compound & symmetry & theory & σ_abs/V for a small spherical nanoparticle in water at λ = 400–700 nm [μm²/μm³] & σ_abs/V for a small spherical nanoparticle in water at λ = 700–1350 nm [μm²/μm³] \\
\hline
Cu4La3Sb4O2 & I4/mmm, No. 139 & r2SCAN meta-GGA & 14 & 6.5 \\